Computed values

According to optB88-vdW, MgYIn [P-62m] has a DOS near E_F (about ±0.4 eV) of 0.358 states/eV per atom.